1. Zr3Gd4O12 in P1: r²SCAN mean Bader basin volume (Gd) 14.4 Å³, mean Bader basin volume (Zr) 10.3 Å³, mean Bader basin volume (O) 14.0 Å³
2. Ag2SbSe2S in Cmc2_1: r2SCAN+rVV10 mean Bader basin volume (Ag) 21.3 Å³, mean Bader basin volume (Sb) 24.6 Å³, mean Bader basin volume (Se) 27.2 Å³, mean Bader basin volume (S) 25.7 Å³
3. VNb2Ta3 in C2/m: r²SCAN resistivity times mean free path along worst axis 15.9 ×10⁻¹⁶ Ω m²
4. IrCuF6 in C2/c: r²SCAN volume 12.1 Å³/atom
5. Mn4CaO8 in C2/m: r2SCAN+U electron mass (at 4° from a) 0.99 m_e, electron mass (along b) 2.2 m_e, electron mass (at 4° from the normal to the ab plane) 5.9 m_e
6. V2FeIr9 in P4/mmm: r2SCAN + SOC magnetic anisotropy constant 1.20 MJ/m³, magnetic anisotropy energy 1.2 meV per magnetic atom
7. GaPtPdLa in P-3m1: r²SCAN absorption of a small sphere in water (400 to 700 nm) 21 μm²/μm³, absorption of a small sphere in water (700 to 1350 nm) 6.7 μm²/μm³
8. W2ScCuO8 in P-1: r2SCAN shifted to the HSE06 gap refractive index at 589 nm (at 8° from b) 2.27, refractive index at 589 nm (at 34° from c) 2.63, refractive index at 589 nm (at 54° from a) 2.90
9. Re3Ba5O15F in P6_3cm: r²SCAN electrons per atom (filled shells, Ba 5p) 5.9, band centre from the valence band top (filled shells, Ba 5p) -10.33 eV, electrons per atom (filled shells, Re 5d) 3.8, band centre from the valence band top (filled shells, Re 5d) -4.91 eV, electrons per atom (filled shells, O 2p) 4.9, band centre from the valence band top (filled shells, O 2p) -2.39 eV
10. TiGeSi in C2/c: r²SCAN resistivity times mean free path along worst axis 14.6 ×10⁻¹⁶ Ω m²
11. InAgBaSe3 in P2_1/m: r2SCAN+rVV10 shifted to the HSE06 gap refractive index at long wavelengths 2.74, electronic permittivity 7.51, refractive index at 589 nm 3.11, birefringence at long wavelengths 0.085, birefringence at 589 nm 0.186, onset of direct absorption at 1 per μm 1.70 eV
12. La2Ga2Sn in P4/mbm: r²SCAN quadrupole coupling size (Ga) 37.1 MHz, highest NQR line (Ga) 19.9 MHz, field gradient Vzz (Sn) -15.3 ×10²¹ V/m², field gradient's asymmetry (Sn) 0.00
13. AlGaYLa in F-43m: r²SCAN states at the Fermi level per eV per atom of its element (La 5d) 0.37, states at the Fermi level per eV per atom of its element (La 4f) 0.088, states at the Fermi level per eV per atom of its element (Y 4d) 0.42, states at the Fermi level per eV per atom of its element (Ga 4s) 0.057, states at the Fermi level per eV per atom of its element (Ga 4p) 0.18, states at the Fermi level per eV per atom of its element (Al 3p) 0.24
14. Ba3Mn2S6 in I4/mmm: r2SCAN+rVV10 (remark: metallic, and in good metals electrons carry most of the heat) bulk over shear modulus 2.30, longitudinal sound speed 4.50 km/s, transverse sound speed 2.36 km/s, mean sound speed 2.64 km/s, Debye temperature 268 K, minimum lattice thermal conductivity 0.60 W/(m K)
15. Zn3PdCa2 in R-3m: r²SCAN absorption of a small sphere in water (400 to 700 nm) 33 μm²/μm³, absorption of a small sphere in water (700 to 1350 nm) 3.7 μm²/μm³
16. SnCo3Sc2 in P6_3/mmc: r²SCAN volume 15.9 Å³/atom
17. CmBN2 in R-3c: r²SCAN sizes of spin moments (with spin-orbit coupling, Cm) 6.29 μB
18. Zn4MgLa2Si3 in P-4m2: r²SCAN mean Bader basin volume (La) 22.7 Å³, mean Bader basin volume (Mg) 6.6 Å³, mean Bader basin volume (Zn) 18.0 Å³, mean Bader basin volume (Si) 22.6 Å³
19. Zn5RhSr2 in I4mm: r²SCAN unscreened plasma energy of free electrons 3.46 eV, least unscreened plasma energy over polarisations 2.40 eV, lowest plasmon 10.67 eV, plasmonic quality −ε1/ε2 at 633 nm 0.73, sunlight absorbed by an opaque piece 35 %, daylight through a 10 nm film 34 %
20. ZnPt3La2P4 in P-4m2: r²SCAN mean Bader basin volume (La) 20.3 Å³, mean Bader basin volume (Pt) 20.1 Å³, mean Bader basin volume (Zn) 13.3 Å³, mean Bader basin volume (P) 16.7 Å³
21. PbMnO4B in Pnma: r2SCAN+U field gradient Vzz (B) 2.55 ×10²¹ V/m², field gradient's asymmetry (B) 0.26, quadrupole coupling size (B) 2.50 MHz, highest NQR line (B) 1.27 MHz
22. Mg9Y2Sr in R-3m: r²SCAN electrons per atom (filled shells, Y 4d) 2.4, band centre from the Fermi level (filled shells, Y 4d) -1.03 eV
23. SmNaCl4 in P-1: r2SCAN+rVV10 nearest neighbours (Sm–Cl) 2.63 Å, nearest neighbours (Na–Cl) 2.72 Å
24. BaPtS2O8 in C2/m: r²SCAN shear modulus 13.9 GPa, Young's modulus 36.5 GPa, Poisson ratio 0.31, density 4.57 g/cm³, hydrostatic bulk modulus 21.2 GPa, universal anisotropy index 10
25. C32H32N2O2 in P-1: r2SCAN+rVV10 hole mass (at 12° from b) 0.31 m_e, hole mass (at 20° from a) 3.6 m_e, hole mass (at 3° from the normal to the ab plane) 14 m_e
26. LiV2O7P in P2_1: r2SCAN+U energy above hull 65 meV/atom, density 3.58 g/cm³
27. Pu2GaBa3O9 in P-3m1: r²SCAN sizes of spin moments (with spin-orbit coupling, Pu) 2.94 μB, net spin moment (with spin-orbit coupling) 6.66 μB per formula unit
28. Pd6MnW in P4/mmm: r²SCAN interband ε2 (3 eV) 24, interband ε2 (5 eV) 6.5
29. SiBiP in Pc: r2SCAN+rVV10 width of hyperbolic range 1.33 eV, mean interband ε2 from 800 to 2500 nm 1.3
30. Al2GaZn in P6_3/mmc: r²SCAN interband ε2 (0.5 eV) 152, interband ε2 (0.75 eV) 218, interband ε2 (1 eV) 113, interband ε2 (1.25 eV) 88, interband ε2 (1.5 eV) 47, interband ε2 (2 eV) 24
31. Ag2GaAl4 in R-3m: r²SCAN permittivity at 633 nm (ε1) -28, permittivity at 633 nm (ε2) 25
32. SnMoP2O8 in C2/m: r2SCAN+U net moment 0.00 μB/atom